r2SCAN gives a neutral Sb-on-In antisite (next to 4 Sb) in In3Ga2P2Sb3 (space group Cm) (30-atom cell) a mean outward shift of the defect site's first shell of neighbours of 0.108 Å and a largest shift of a host atom of 0.218 Å.

BLYP gives the Ti_La defect in AlLaO6W (space group No. 149) (1 in 6) (remark: doubtful: it includes the strain energy of another functional's geometry) a substitution energy of 4.10 eV.

HSE06 gives a neutral Na vacancy in CsNa2CuO2 (space group I4/mmm) (30-atom cell, from the pure elements) (remark: doubtful: it includes the strain energy of another functional's geometry) a formation energy of 2.65 eV.

GW (G0W0 from r²SCAN) predicts that a two-dimensional crystal of 3R-tungsten disulfide (space group No. 160) (1 layer) has a theoretical smallest direct gap of 2.881 eV. Experimentally, bulk WS2 (3R, R3m) has a smallest direct gap of 2.06 eV (77 K, A exciton transition energy, exciton binding not added).